DFT results

CrSi₂ (space group I4/mmm, tetragonal), neutral Cr on the Si site (Cr_{Si}), 27-atom supercell, Cr-rich conditions by DFT-PBE → formation energy E_f 1.55 eV